Calculated properties

With PBEsol, harmonic, we obtain for potassium silver bismuth sulfide (KAgBi2S4) in #36 a mean force constant of Ag by PBEsol of 60 N/m.